{"compound": "wurtzite AlN", "space_group": "P63mc", "system": "B on Al's site next to Y on Al's site, charge -1, spin 1/2, about Cs symmetry, nucleus: N with 4 Al at 1.85 to 1.89 Å, 2.98 Å from the atom with the most spin", "method": "DD-PBE0 on HSE06 geometries", "isotropic ¹⁴N hyperfine coupling a [MHz]": 20.1, "axial ¹⁴N hyperfine coupling b (A∥ = a + 2b) [MHz]": 1.88, "quadrupole coupling eQVzz/h of ¹⁴N [MHz]": -0.28, "net spin on the atom (in its Voronoi cell) [electrons]": 0.047}